Simulation summary

We ran r2SCAN+rVV10 on Ca2HfO4 [Pbca] and found that its rigidity modulus is 67 GPa and its Young's modulus E is 174 GPa.

When ZnGa₃ON₃ [P1, triclinic] is calculated with HSE06 with spin-orbit coupling where it matters, over all directions, the effective mass of electrons is 0.22 m_0.